| compound | symmetry | system | method | remark | result |
|---|---|---|---|---|---|
| O vacancy with added S near the interface of HfO2/SiO2 on Si0.75Ge0.25(001) strained to Si | - | interface 1: top Si$_{0.75}$Ge$_{0.25}$(001) face/a-SiO$_2$, site 0.1 Å into the SiO$_2$ | HSE06 | one site in one model; one charge is only metastable; the defect moves or rebonds away from this site; includes a wider rearrangement of the stack; this method missed its lab check | trap energy E$_T$ − E$_V$ for the +2/+1 transition, with respect to the Si$_{0.75}$Ge$_{0.25}$ valence band -0.08 eV; trap energy E$_T$ − E$_V$ for the +2/0 transition, with respect to the Si$_{0.75}$Ge$_{0.25}$ valence band -1.65 eV; trap energy E$_T$ − E$_V$ for the +1/0 transition, with respect to the Si$_{0.75}$Ge$_{0.25}$ valence band -3.22 eV |
| Cl on O's site in amorphous In-Ga oxide (In:Ga = 1:5) | - | at an O site originally bonded to Ga at 1.87 Å, Ga at 1.91 Å, Ga at 1.92 Å | r2SCAN | a learned potential made the glass; not checked against measurements; one site in one model; one of its charges may have a lower form; includes a lasting rearrangement of the glass; in a larger cell the conduction band may take its electrons | transition level (1-/1+) below E$_c$ -1.26 eV |
| transition state for diffusion of C into the Si-terminated C49-TiSi2(021) surface | - | axes a < c < b, 1.2 C atoms/nm², between its most stable site up to 2.37 Å deep and that 2.37 to 4.73 Å deep | rev-vdW-DF2 | the real surface would probably be partly covered by its own adatoms | largest atomic displacement in the host lattice 0.48 angstrom; energy penalty for host lattice deformation 1.06 eV |
| transition state for the gas-phase protolysis reaction In(CH$_3$)$_2$I + HI → In(CH$_3$)I$_2$ + CH$_4$ | - | singlet pathway | ωB97X-D3(BJ) | - | absolute value of the imaginary frequency 978 cm-1; Hirshfeld group charge Q of the atoms originating from the first reactant 0.00 e |
| SiH$_2$CH$_3$* dissociation to CH$_3$* and SiH$_2$* on the Si termination of ZrSi$_2$(021) (c < a < b setting) | - | - | RPBE//rev-vdW-DF2 | the barrier may be too low, as DFT didn't follow the whole path; a much lower path may exist | E$_a$ from the adsorbed reactant 1.88 eV |
| divanadium nitride | P$\bar{3}$1m, No. 162 | Zr diffusion by exchange with a vacancy, at a V lattice site with a paired V vacancy, rich limits bounded by the pure elements or by spontaneously forming vacancies, no competing compounds included | r2SCAN | this method missed its lab check; diffusion in real samples may be far faster | E$_a$ for diffusion, equilibrium c$_v$, V-rich 5.08 eV; E$_a$ for diffusion, equilibrium c$_v$, N-rich 3.44 eV |
| amorphous InGaZnO4 with 6.9 OH per nm² | - | band of the scissor of SiH2 bonded to N and O (mixed with the C-C stretch of CH3 bonded to C; one mode per cell) at the reacting site before the step O-H* + O-SiH2(NEt2)* → (O)2SiH2* + HNEt2 (earlier: SiH2(NEt2)2 binds at O-H and loses NEt2 as HNEt2), 1.2 nm² cell | rev-vdW-DF2 | not checked against measurements; one small patch, and a learned potential made the glass | infrared intensity per cell for polarization perpendicular to the surface 11 km/mol |
| Si–Ge bond cleavage in SiH$_3$-GeH$_3$ (SiGe cluster model) by OH⁻ and N(CH$_3$)$_4$⁺ in aqueous solution | - | extra explicit H2O: 3, etchant: 1 mol/L, preassociated, mechanism: associative | ωB97M-V/SMD//B3LYP-D4 | this method missed its lab check; no saddle was found, so a constrained structure stands in for it | electronic energy of TS2 (Si-Ge bond cleavage) relative to the separated reactants -38.8 kJ mol⁻¹ |
| H abstraction from adsorbed AlH(N(CH$_3$)$_2$) to give adsorbed Al(N(CH$_3$)$_2$) and adsorbed H on the Al-terminated Ni$_2$Al$_3$(10$\bar{1}$1) surface | - | - | rev-vdW-DF2 | an earlier saddle may be higher | transition-state Al–H bond length for the bond being broken 2.88 angstrom; magnitude of the TS imaginary frequency with the slab atoms held fixed 269 cm-1; q$_{ads}$(TS), net Bader charge -1.17 e; zero-point energy correction to the forward activation energy -0.05 eV |
| bare (100) face of TiN | - | O atom (bonded to C and Si, and to Ti of the surface; O-C 1.43 Å, O-Si 1.70 Å, O-surface Ti 2.21 Å) of intact adsorbed Si(OEt)4, coverage = 0.86/nm2 | RPBE ΔSCF on r²SCAN+rVV10 geometries | not checked against measurements; the hole is probably overscreened in this small cell | core-level O 1s binding-energy shift (relative to O bonded to C and Si in gaseous Si(OEt)4, after adding the adsorbate-free surface's work function) -1.47 eV |
| beta-trisilicon tetranitride | - | substitutional Os on the Si site, charge +2, spin 1, about Cs symmetry, nucleus: N with 2 Si at 1.80 Å and 1 Os at 1.89 Å, 1.89 Å from the atom with the most spin | HSE06 | the ground state is unsure | atomic p spin population ρ$_p$ (PAW sphere) 0.166 electrons |
| adsorbed NO on Ru(0001) bearing 0.6 preadsorbed 4-isopropyltoluene (p-cymene) molecules per nm² | - | 1.59 nm² cell, cymene: p-cymene | rev-vdW-DF2 | - | shortest N–Ru bond length between adsorbate and surface 2.03 angstrom; N-O bond length of the adsorbed species 1.24 angstrom |
| amorphous In-Zn oxide (In:Zn = 5:1) | - | O atom (neighbours In at 2.07 Å (which has 5 O), In at 2.13 Å (5 O), In at 2.13 Å (5 O), In at 2.22 Å (5 O)), defect-free, quenched sample 7, 1 eV broadening, energy scale calibrated to ZnO's measured peak | r²SCAN with half a core hole | such values missed their lab check; a learned potential made the glass | X-ray absorption onset E$_{onset}$ at the O K edge (0.25 Mb criterion) 531.71 eV; O K-edge XAS intensity-weighted average energy (IWAE, 528–548 eV) 538.83 eV; O K-edge XANES peak energy (peak 1 of 3) 533.7 eV; O K-edge absorption peak energy (2nd of 3 peaks) 537.8 eV; O K-edge XAS peak energy E$_{peak}$ (3rd of 3) 541.6 eV |
| rutile germanium(IV) oxide | - | substitutional Os on the Ge site, spin magnetic moments of 2 and 1 μB in charge states 0 and -1, respectively | HISS | such values missed their lab check | emission linewidth at 0 K for hole capture by the -1 charge state 0.61 eV |
| tungsten hemicarbide | P$\bar{3}$1m, No. 162 | Re diffusion by exchange with a vacancy, substitutional on the W site, paired with V_W | optB86b-vdW on r²SCAN geometries | not checked against measurements | impurity–vacancy binding energy (positive if attractive) 0.23 eV |
| monoclinic gallium sesquioxide | - | Fe–Si complex ($\mathrm{Fe_{Ga}}$–$\mathrm{Si_{Ga}}$), charge +1, spin 5/2, on the Ga site with 4 O at a mean 1.84 Å and the Ga site with 6 O at a mean 2.00 Å, about Cs symmetry, nucleus: O with 3 Ga at 1.87 to 2.09 Å and 1 Fe at 2.12 Å, 2.12 Å from the atom with the most spin, mean of 2 alike | DD-PBE0 on HSE06 geometries | - | isotropic hyperfine parameter a for ¹⁷O -9.45 MHz; ¹⁷O anisotropic HFCC A$_{aniso}$ (A∥ = A$_{iso}$ + 2A_aniso) -2.52 MHz; e²qQ/h for ¹⁷O -2.54 MHz; N↑ − N↓ in the atom's Voronoi cell 0.071 electrons |
| W-doped rutile GeO$_2$ (P42/mnm) with 2.08% of the Ge sites substituted (7.5×10²⁰ cm⁻³) | - | neutral dopant superlattice, lattice fixed at the undoped r2SCAN value, D$_{2h}$ site, without SOC | r2SCAN | not checked against measurements; another form is close in energy, and other methods may prefer it; dopant states pin the Fermi level, so the carrier count is an estimate | cell volume times rms matrix element of the dopant potential between conduction states separated by 0.62 Å⁻¹ and lying 1.07 eV from the band edge 28 eV Å³ |
| monolayer MoS2, with one top S in 16 missing | - | etch step COF2(g) → COF (near the surface, with no covalent bond to it) + F (on 3 Mo) (COF2 breaking its C-F bond), 1.40 nm² cell | rev-vdW-DF2//r²SCAN+rVV10 | not checked against measurements | barrier height ΔE‡ above the adsorbed pre-reaction complex 1.39 eV; relative TS energy (separated reactants = 0) 1.17 eV; activation energy of the reverse reaction 0.47 eV; effective activation energy E$_a$,eff (greatest rise from any state to any later state) 1.39 eV |
| gallium monoarsenide | - | N–Se complex ($\mathrm{N_{As}}$–$\mathrm{Se_{As}}$), charge +1, Cs symmetry, local vibrational mode: the highest of 3 | r2SCAN | - | proportion of the vibrational mode's kinetic energy localised on the nitrogen of the defect 0.94; mode KE fraction on one Ga (2.04 Å from defect N) 0.04; displacement angle θ relative to ⟨111⟩ (defect N) 15 degrees |
| hydroxylated α-Al$_2$O$_3$(0001) with a bridging OH density of 15.3 nm⁻² | - | band of the antisymmetric Ru-C stretch of CH bonded to two C and Ru (2 modes per cell) at the reacting site after the step O-H* + RuCp2 → O-Ru(C5H5)* + CpH, 1.4 nm² surface cell | r²SCAN+rVV10 | the product may have lower forms; less sure, as it couples to atoms that were held | assigned motion's contribution to the vibrational band 57 % |
| amorphous In-Zn oxide (In:Zn = 1:1) | - | In atom (bonded to 6 O at 2.04 to 2.48 Å), defect-free, quenched sample 7 | r2SCAN | such values missed their lab check, which had only other elements; a learned potential made the glass | C_Q(¹¹⁵In) -397 MHz; electric field gradient asymmetry parameter 0.07 |
| AlN(10$\bar{1}$0) surface with each top-layer Al capped by one OH and each top-layer N by one H | - | gain peak (mostly the O-H stretch of hydrogen-bonded OH bonded to Al) in the infrared difference spectrum (after less before, reacting groups only, field normal to the surface, 20 cm-1 line width) of the step O-H* + SiMe3(NMe2) → O-SiMe3* + HNMe2, 0.9 nm² surface cell | r²SCAN+rVV10 | not checked against measurements; the product may have lower forms | IR intensity gain per cell, expressed as a single line of equal peak height 4.8 km/mol |
| AlGa$_3$P$_4$ | P$\bar{4}$3m, No. 215 | substitutional Pd on the Al site, ordered phase of the alloy | HSE06 | - | d$_{NN}$(Pd–P) at q = +1 2.31 angstrom; displacement of Pd from the lattice site in charge state +1 0.25 angstrom; d$_{NN}$(Pd–P) at q = -2 2.34 angstrom; displacement of Pd from the lattice site in charge state -2 0.01 angstrom; d$_{NN}$(Pd–P) at q = -3 2.32 angstrom; displacement of Pd from the lattice site in charge state -3 0.01 angstrom |
| supported Fe_6 cluster on 1L HfS$_2$ (1T polytype) | - | - | r²SCAN+rVV10 | this method missed its lab check; reactions weren't searched for, so a lower one may exist | relative energy of the surface-bond-cleaving geometry versus the lowest-lying intact geometry -0.78 eV |
| amorphous GeSe2 | - | one Ne atom, at one cell's bottleneck, in a ring of 10 Ge and 10 Se atoms, centred 2.53 Å from the nearest atom of the undisturbed glass, closest contact Ne to Se 2.77 Å | PBE0-D3(BJ) on r²SCAN+rVV10 geometries | not checked against measurements; a learned potential made the glass; the top is approximate, as no saddle converged | permeation barrier (highest point on the lowest-barrier path through the glass, relative to the free gas) 0.41 eV; migration energy E$_m$ (deepest site to the peak of the lowest-barrier path across the glass) 0.48 eV |
| O vacancy near the interface of Al$_2$O$_3$ on cation-terminated In$_{0.5}$Ga$_{0.5}$As(001) | - | 2.0 Å into the amorphous Al2O3 from interface 1, the upper cation-terminated (001) face of In0.5Ga0.5As against Al2O3, total charge 0, reaction: the O vacancy + H2 → 2 H on its cations | r²SCAN+rVV10 | one path at one site in one model; not checked against measurements | E$_a$ (forward) 0.69 eV; activation energy of the reverse reaction 1.77 eV; energy change of the reaction (products minus reactants) -1.08 eV |
| amorphous HfO2 with 6.7 OH per nm² | - | band of the symmetric Si-C stretch of CH3 bonded to Si (one mode per cell) at the reacting site after the step O-H* + SiMe3(NMe2) → O-SiMe3* + HNMe2, 1.2 nm² cell | PBEsol | such values missed their lab check in r2SCAN+rVV10; one small patch, and a learned potential made the glass; the product may have lower forms | harmonic vibrational frequency 610 cm-1 |
| C-type lanthanum sesquioxide | - | substitutional Nb on the La site, at the 24d position, 6 × O at ⟨d⟩ = 2.45 Å | DD-RSH-CAM | a charge may not be stable | zero-phonon energy for hole capture at a centre of charge +1 4.81 eV; d$_{FC}$ (hole capture, initial charge state +1) 1.35 eV; mean phonon energy of the q → q + 1 hole-capture transition with q = +1 69 meV; lower bound on the Huang–Rhys factor S for hole capture in charge state +1 19.5; classical activation energy for non-radiative capture of a hole by the defect with charge +1 2.22 eV; peak emission energy E$_{em}$ for hole capture at charge +1 (if radiative) 3.46 eV |
| hafnium zirconate | Pc, No. 7 | C–Sc complex ($\mathrm{C_{O}}$–$\mathrm{Sc_{Hf}}$), polar orthorhombic phase, Hf and Zr in alternate (001) planes, charge +2, at a 3-fold site of O, C1 symmetry, local vibrational mode: the 2nd highest of 2, mainly a stretch of O-C | r2SCAN | - | proportion of the vibrational mode's kinetic energy localised on the carbon of the defect 0.63; normalized kinetic energy distribution (KED) weight in the mode for a neighboring O atom 1.42 Å away from the defect's C 0.31 |
| Zn$_4$SeS$_3$ | P$\bar{4}$3m, No. 215 | substitutional H on the Se site, ordered compound, μ$_i$ set to the pure elements | HSE06 | not checked against measurements | formation energy for E$_F$ in the middle of the band gap 2.91 eV; stable charge state q at midgap E$_F$ 1 e; formation energy (charge +1, Fermi level at VBM) 1.39 eV; formation energy (charge -1, Fermi level at VBM) 6.05 eV |
| rutile tin(IV) oxide | P4$_2$/mnm, No. 136 | substitutional Hg on the Sn site, charge -1, spin 1/2, about C2h symmetry, nucleus: Hg with 6 O at 2.14 to 2.31 Å, part of the defect and with the most spin | r²SCAN on HSE06 geometries | - | N↑ − N↓ in the atom's Voronoi cell 0.273 electrons |
| RuO(OH)$_2$F$_2$ + H$_2$O → RuO(OH)$_3$F + HF (gas-phase protonolysis) | - | - | r²SCAN-D4//ωB97X-D3(BJ) | the same calculation in ωB97M-V missed its lab check on transition metals' reaction enthalpies | enthalpy of reaction at 298 K -17.8 kJ mol⁻¹ |